Computed values

MgTiNi4 [F-43m], Au substituting for Ni, 1 in 16 by r2SCAN+rVV10 => substitution energy 0.45 eV
ordered Cd0.75Zn0.25Te [#121] by r²SCAN => shear modulus (Hill average) 16.64 GPa, Young's modulus (Hill average) 44.21 GPa, elastic constant C11 56.77 GPa, elastic constant C12 36.15 GPa, elastic constant C13 36.15 GPa, elastic constant C33 56.42 GPa
Sr3MgIn [Cmcm], (001) surface, 8.7 Å film by HSE (remark: doubtful) => density of states within about 0.2 eV of the Fermi level 0.684 states/eV per atom
Ru4IrNi2 [#156] by LDA => density of states within about 0.4 eV of the Fermi level 1.160 states/eV per atom
ordered Hg0.6Zn0.4Te [#44] by HSE => computed smallest direct gap 0.656 eV
niobium gallium carbide MAX phase [#194] by TASK => density of states within about 0.4 eV of the Fermi level 0.366 states/eV per atom
TaTe4 [C2/c], Rh substituting for Ta, 1 in 6 by PET-OMat-S (machine-learned potential) => substitution energy 1.66 eV
Ni3Sn [I4/mmm] by r2SCAN+rVV10 => density of states within about 0.2 eV of the Fermi level 0.604 states/eV per atom, mean Fermi velocity 4.176 10⁵ m/s
MgPb3Sn2Te6 [P-1], neutral Te vacancy (next to 2 Mg, 3 Pb and 1 Sn), 36-atom cell, from the pure elements by r2SCAN+rVV10 (remark: doubtful: it includes the strain energy of another functional's geometry) => formation energy 2.43 eV
TiMo2Se2Te4 [#156], Sb_Te (site 2 of 4), 1 in 16 by r2SCAN+rVV10 => net spin moment of the cell 0.999 μB, largest spin moment on one atom 0.178 μB
Cd2Hg8SeS3Te6 [Pm] by GGA-PBEsol => formation energy -0.17 eV per atom
SrCrF4 [#140], O_F, 1 in 16 by LDA+U => net spin moment of the cell 15 μB, largest spin moment on one atom 3.771 μB
Ga4As3Sb [Pmm2], neutral As vacancy (site 1 of 2), 32-atom cell by r²SCAN => mean outward shift of the defect site's first shell of neighbours -0.207 Å, largest shift of a host atom 0.814 Å
InCuGa2O4 [#12], neutral V_Cu, 32-atom cell by TM => density of states within about 0.4 eV of the Fermi level 0.127 states/eV per atom
L21 HfNi2Sn, W_Hf, 1 in 8 by HSE => density of states within about 0.4 eV of the Fermi level 0.288 states/eV per atom
platinum monoboride [#166], Cu_Pt, 1 in 14 by r²SCAN => substitution energy 1.05 eV
Zr2TiAu (110) [#123], 4.4 Å film by r2SCAN+SOC => density of states within about 0.2 eV of the Fermi level 1.326 states/eV per atom
TiNi3Zn2 [#164] by r2SCAN+rVV10 => density of states within about 0.4 eV of the Fermi level 0.658 states/eV per atom
In3PAs2 [P21], Ge substituting for In (site 2 of 3), 1 in 12 by r²SCAN => computed gap between filled and empty levels 0.000 eV
HfTiMnRh [P4mm], (110) surface, 6.5 Å film by GGA-PBEsol => work function 4.35 eV
Sc4IrAl3 [#47], neutral V_Sc (next to 6 Al, 2 Ir and 6 Sc), 32-atom cell, from the pure elements by MACE-MPA-0 (machine-learned potential) => formation energy 1.78 eV
ordered ZnSnP0.5Sb1.5 [#5], Cu_Zn, 1 in 8 by SOGGA (remark: doubtful: it includes the strain energy of another functional's geometry) => substitution energy 0.39 eV
Ti4N2AsSb [#187] by HSE => density of states within about 0.4 eV of the Fermi level 0.355 states/eV per atom
BaTlSb (10-10) [#186], 16.7 Å film by HISS => electron affinity 2.67 eV
Hf4TaN4 [#87] by r²SCAN => density of states within about 0.2 eV of the Fermi level 0.264 states/eV per atom
Ti2GaN [P63/mmc], Sb substituting for Ti, 1 in 16 by PET-MAD-S 1.6 (machine-learned potential) => substitution energy 4.89 eV
W3CrCN3 [#156], neutral H_i, 32-atom cell by r²SCAN => largest shift of a host atom 0.054 Å
CsPdCl3 [#72], Au_Pd, 1 in 8 by HSE (remark: doubtful) => computed widest gap near the Fermi level 1.794 eV
NaAlSe2 [C2/m] by TM => electron effective mass 0.30 electron masses
ordered Hf0.75Zr0.25Se0.25Te1.75, 2D form by r²SCAN => ionization energy 4.86 eV
K2MnI5 [I4mm] by PBEsol+DMFT => largest lasting moment of a d shell in the paramagnet 4.358 μB, largest instantaneous moment of a d shell 4.435 μB
AgAlSeS [#24] by PET-OMat-S (machine-learned potential) => formation energy -0.69 eV per atom